Compound, Space group, Method, Calculated lowest direct G₀W₀ quasiparticle gap including SOC [eV], Smallest vertical gap minus band gap by single-shot GW including spin-orbit effects [eV]
WMoTe4, No. 187, G₀W₀@r2SCAN (with r2SCAN's spin-orbit coupling added), 1.00, 0.12
Mg4Te3Se, No. 121, G₀W₀@r2SCAN (with r2SCAN's spin-orbit coupling added), 3.79, 0.00
willemite (zinc orthosilicate), -, G₀W₀@r2SCAN (with r2SCAN's spin-orbit coupling added), 5.99, 0.00
Rb4InHf2ZrSbO12, P3m1, G₀W₀@r2SCAN (with r2SCAN's spin-orbit coupling added), 5.36, 0.00
trilithium vanadate (Li3VO4), No. 121, G₀W₀@r2SCAN, 7.00, 0.09
Sr3MgCdSb2Te2, No. 160, G₀W₀@r2SCAN (with r2SCAN's spin-orbit coupling added), 1.57, 0.00
zinc pyroarsenate (Zn2As2O7), No. 15, G₀W₀@r2SCAN (with r2SCAN's spin-orbit coupling added), 5.22, 0.14
antimony(III) azide (Sb(N3)3), No. 2, G₀W₀@r2SCAN (with r2SCAN's spin-orbit coupling added), 4.32, 0.04
chalcopyrite BeCN2, No. 122, G₀W₀@r2SCAN, 5.86, 0.00
CsBe4As3, No. 123, G₀W₀@r2SCAN (with r2SCAN's spin-orbit coupling added), 1.66, 0.25
SnS, P213, G₀W₀@r2SCAN (with r2SCAN's spin-orbit coupling added), 2.32, 0.04
BaV2WO6, Amm2, G₀W₀@r2SCAN (with r2SCAN's spin-orbit coupling added), 1.47, 0.00
zircon-type tantalum orthoborate, -, G₀W₀@r2SCAN (with r2SCAN's spin-orbit coupling added), 5.67, 0.04
AgPbAuO2, C2/c, G₀W₀@r2SCAN (with r2SCAN's spin-orbit coupling added), 1.86, 0.31
SrLaAsS, No. 160, G₀W₀@r2SCAN (with r2SCAN's spin-orbit coupling added), 1.82, 0.42
Zn(OH)Cl, No. 186, G₀W₀@r2SCAN (with r2SCAN's spin-orbit coupling added), 5.49, 0.00
strontium hexafluorogermanate (SrGeF6), No. 148, G₀W₀@r2SCAN (with r2SCAN's spin-orbit coupling added), 11.63, 0.16
RbBa2AgHg2Se2S2F2, No. 12, G₀W₀@r2SCAN (with r2SCAN's spin-orbit coupling added), 2.82, 0.12
Rb2Ba3Sr8Te12, No. 166, G₀W₀@r2SCAN (with r2SCAN's spin-orbit coupling added), 2.79, 0.00
As2TeSe2, C2/m, G₀W₀@r2SCAN (with r2SCAN's spin-orbit coupling added), 1.10, 0.13
zinc selenate (ZnSeO4), No. 62, G₀W₀@r2SCAN (with r2SCAN's spin-orbit coupling added), 5.45, 0.04
Hg2SiO4, No. 70, G₀W₀@r2SCAN (with r2SCAN's spin-orbit coupling added), 3.63, 0.00
NaLiBi2Se4, No. 160, G₀W₀@r2SCAN (with r2SCAN's spin-orbit coupling added), 1.12, 0.44
IrAsTe, No. 198, G₀W₀@r2SCAN (with r2SCAN's spin-orbit coupling added), 1.85, 0.62